formula	case	method	remark	result
anatase TiO2 with 1 Pb for Ti and 1 O vacancy in 8 formula units	lowest arrangement found, stress-free, space group Cm, the ideal anatase cell's axes a ≤ b	r²SCAN+rVV10	this method missed its lab check; the anatase cell is partly reconstructed; the cell is polar, so this may be a frozen ferroelectric's response	soft-mode frequency along a 159 cm-1; soft-mode frequency along b 48 cm-1; soft-mode frequency along c 48 cm-1; soft-mode share of the ionic permittivity along a 0.32; soft-mode share of the ionic permittivity along b 0.17; soft-mode share of the ionic permittivity along c 0.14
individual Ca atom on free-standing graphene with a pore-6 defect (six atoms of one ring removed), its 6 edge atoms each decorated with a single H	-	RPBE on r²SCAN+rVV10 geometries	not checked against measurements	barrier to pass through the sheet from where it lands 1.43 eV